Calculated properties

Crystal, Space group, Theory, Absorption cross section per unit volume of a small sphere in water from 400 to 700 nm [μm²/μm³], Absorption cross section per unit volume of a small sphere in water from 700 to 1350 nm [μm²/μm³]
PaPu2Zn6, R-3m, DFT-r2SCAN, 13, 3.5
PtNiGe2, Pmn21, DFT-r2SCAN, 13, 5.4
ScRuRhGa, Pmmm, DFT-r2SCAN, 13, 8.2
PuFeC2, P4/nmm, DFT-r2SCAN, 15, 4.4
Al3Au4Ca2Ge, P-4m2, DFT-r2SCAN, 25, 3.7
BaCaPdSi3, Fmmm, DFT-r2SCAN, 14, 7.2
ZnVLa2N, P4/mmm, DFT-r2SCAN, 18, 6.1
CoMnTa, Imma, DFT-r2SCAN, 11, 3.4
Pd5LuAs, P4/mmm, DFT-r2SCAN, 16, 2.5
ZnPt2, I4/mmm, DFT-r2SCAN, 19, 4.2
Ir19Ca5P12, P-62m, DFT-r2SCAN, 11, 4.9
Rh8Sc, I4/mmm, DFT-r2SCAN, 9.7, 2.0
Hf2RhGa2, C2/m, DFT-r2SCAN, 18, 4.7
ZnPd2Mg8, Cm, DFT-r2SCAN, 14, 3.2
Ba2IrGa3, P63/mmc, DFT-r2SCAN, 18, 7.4
In2Au5Mg, I4/mmm, DFT-r2SCAN, 13, 2.2